Q: What does r²SCAN on HSE06 geometries give for Ta incorporated on the Hf sublattice complexed with La incorporated on the Hf sublattice in monoclinic HfO2 (charge state -1, total spin 1/2, approximate point group C1)?
A: The summed spin population Σρ(Hf) is 0.10 electrons, the summed spin population Σρ(La) is 0.00 electrons, the summed spin population Σρ(O) is 0.26 electrons and the summed spin population Σρ(Ta) is 0.63 electrons.